First-principles data

According to DFT-PBEsol, V$_3$C$_2$ (P4/mbm) has an average volume per atom of 9.0 Å^3/atom.

According to AM05, In$_4$ZnCa$_3$N$_4$ (I4mm) (remark: doubtful: it includes the strain energy of another functional's geometry) has a ΔE$_f$ of -0.41 eV per atom.

At the r2SCAN+SOC level, V substituting for Mo (site 2 of 4) in TaMo7 (R-3m) (1 in 28) shows a DOS within ~0.4 eV of E$_F$ of 0.480 states/eV per atom.

At the DFT-PBEsol level, AuAg$_3$Y$_2$Mg$_2$ (I4mm) shows a DOS within ~0.4 eV of E$_F$ of 0.583 states/eV per atom, a Hill shear modulus of 28.60 GPa, an E$_{Hill}$ of 75.94 GPa, a Γ-point frequency of the computational cell's topmost phonon branch of 223.7 1/cm, an alloy formation enthalpy from the P4/mmm parent compounds MgYAu$_2$ and MgYAg$_2$ of -6.434 meV per atom and a Poisson's ratio ν$_H$ in the Hill approximation of 0.328.

According to DFT-r2SCAN, Sn$_6$AuCo(11$\bar{2}$0) surface (R$\bar{3}$) (12.6 Å film) has a work function φ of 4.29 eV.

According to DFT-PBEsol, a (010) slab of orthorhombic Rb2LiAs (rubidium lithium arsenide) (No. 63) (16.4 Å film) has an average distance from each atom to its closest neighbor of 2.930 angstrom, a height difference between the highest and lowest nuclei in the film of 15.51 angstrom and a minimum atomic pair distance r$_{min}$ of 2.382 angstrom.

At the DFT-HSE06 level, a neutral Sb-on-Ga antisite (site 6 of 7) in Ga7AlAsSb7 (R3m) (48-atom cell) shows a calculated energy of the lowest unoccupied state relative to the highest occupied state of 0.000 eV.

According to DFT-PBEsol, AgCuPd$_6$Fe$_2$ (Cm) has an average volume per atom of 13.9 Å^3/atom.

At the SOGGA level, Rh$_3$Mn$_2$Mg (P4/mmm) shows a DOS within ~0.4 eV of E$_F$ of 0.820 states/eV per atom, a DOS spin polarization near E$_F$ of 65.33 % and a largest local spin magnetic moment μ$_{spin}$ of 3.334 μB.

At the DFT-HSE06 level, Ti substituting for V in VRuRhZn (F-43m) (1 in 8) shows a substitution energy E$_{sub}$ of -1.06 eV.

At the r2SCAN+D3(BJ) level, ZnAg$_3$Sc$_2$Mg$_2$ (P$\bar{4}$m2) shows a ΔE$_f$ of -0.29 eV per atom.

According to DFT-r2SCAN, a Zr-for-Ca substitution (ZrCa) (next to 4 Au and 3 Pt) in AuPtCa$_2$ (Amm2) (1 in 12) (remark: doubtful) has a substitution energy E$_{sub}$ of 0.59 eV.

At the DFT-HSE06 level, the (100) surface of LiFeO3 (Pnna) (4.8 Å film) (remark: not the ground state) shows an ionization potential of 7.71 eV.

At the DFT (LDA) level, Co4Ni2Cu (P3m1) shows a DOS within ~0.4 eV of E$_F$ of 1.130 states/eV per atom, a DOS spin polarization near E$_F$ of -43.78 % and a largest local spin magnetic moment μ$_{spin}$ of 1.570 μB.

At the DFT-HSE06 level, a (001)-oriented film of MoNb$_2$Ti$_4$ (about 12 Å thick ({11-20} on the underlying hexagonal axes), with Cr for the outermost Nb) shows a work function φ of 4.25 eV.

According to PET-OMat-S (machine-learned potential), Ni$_2$Fe$_3$(100) surface (Pmna) (8.0 Å film) has a surface energy of 2.14 J m⁻².